compound & case & method & remark & Hirshfeld partial charge on vanadium [e] & min. signed Hirshfeld charge on one Cl atom [e] & max. Hirshfeld charge on one Cl atom [e] & Hirshfeld charge on the diisopropylamido ligand [e] \\
\hline
gaseous VCl3(NiPr2)⁺ & singlet, cation of: trichloro(diisopropylamido)vanadium & ωB97X-D3(BJ) & the ion is at best metastable & 0.43 & 0.00 & 0.07 & 0.49 \\